Simulation summary

formula, system, functional, remark, result
gas-phase reaction ZrCl3(NCO) → ZrCl3 + NCO, -, PBE0-D3(BJ), not checked against measurements, "DH_298 (bond dissociation enthalpy) 483.4 kJ mol⁻¹; ΔrS(298 K, 1 bar) 164 J/(mol K)"
reaction Ru(dmbd)(CO)2* → Ru(CO)2* + dmbd* on Ru/Si-terminated CsCl-type RuSi(110), "dmbd: 2,3-dimethylbutadiene", optB88-vdW//rev-vdW-DF2, this method puts whole depositions too far uphill, reaction energy for separately adsorbed reactants and products 0.14 eV